First-principles data

Pt5NiZn4 in P4/mmm was studied in PET-OMat-S (machine-learned potential), where its elastic constant C44 equals 79.77 GPa, its Poisson's ratio (Hill average) equals 0.346, its longitudinal speed of sound in a polycrystal equals 4.161 km/s, its transverse speed of sound in a polycrystal equals 2.018 km/s and its elastic Debye temperature equals 277.8 K.